First-principles data

When TlCsTe(11-20) (space group P3m1) (9.9 Å thick film) is calculated with HISS+SOC, the computed smallest direct gap is 1.895 eV. When Pd_Al⁰ in Al₃CuNiPdZr₃ (space group P-6) (27-atom cell, chemical potentials of the pure elements) is calculated with PBEsol, the E_form is 0.33 eV. When CuTiZr(1 0 0) (space group I4mm) (9.2 Å thick film) is calculated with LDA, the computed electronic band gap is 0.00 eV. When Naᵢ⁰ in LiNaK₂Te₂ (space group P-4m2) (24 atoms per supercell) is calculated with HSE06, the computed largest gap near EF is 2.757 eV and the computed ε(lowest unoccupied) − ε(highest occupied) is 0.000 eV. When V_Ca⁰ (12-fold site) in Mn₂Cu₂Ca₃As₄ (space group P-3m1) (33-atom cell, chemical potentials of the pure elements) is calculated with MACE-MPA-0 (machine-learned potential), the E_form is 3.23 eV. When MoWTa₂N₄ (space group P3m1) is calculated with LDA, the density of states N(E) averaged over approximately EF ± 0.4 eV is 0.301 states/eV per atom. When WCr4 (space group I4/m) is calculated with LDA, the density of states N(E) averaged over approximately EF ± 0.4 eV is 0.821 states/eV per atom. When V_Sc⁰ (site 1 of 3) in AuSc₅Mg₄ (space group P4/mmm) (40 atoms per supercell) is calculated with HSE03, the density of states N(E) averaged over approximately EF ± 0.4 eV is 0.776 states/eV per atom. We ran HSE06 on Pb₃La₅Se (space group P6₃/mcm) and found that its density of states N(E) averaged over approximately EF ± 0.4 eV is 0.528 states/eV per atom. We ran HISS on MoV(1 0 0) (space group Pmmn) (9.2 Å thick film) and found that its density of states N(E) averaged over approximately EF ± 0.2 eV is 0.691 states/eV per atom. When the (110) surface of ScZrSe (space group P4/nmm) (10.7 Å film) is calculated with PBEsol, the electron work function is 3.72 eV. When InCuPtHf (space group F-43m) is calculated with PBEsol, the volume per atom is 16.7 Å³/atom. We ran SevenNet-l3i5 (machine-learned potential) on zinc-blende manganese selenide (space group F-43m) and found that its K0 is 56 GPa. We ran HSE06 on Bi₂CuU(1 0 0) (space group P4/nmm) (4.5 Å thick film) (remark: not the ground state; doubtful: it includes the strain energy of another functional's geometry) and found that its surface energy σ is 0.39 J/m². When Ga₅NP₃As(11-20) (space group R3m) (5.6 Å thick film) is calculated with HISS, the computed smallest direct gap is 1.491 eV. We ran BEEF-vdW on a slab cut parallel to the (100) plane of CuRh₂W (approximately 8 Å in thickness, {110}-oriented in the parent tetragonal frame, cobalt in place of the outermost copper) and found that its magnetization M is 0.17 μB/atom.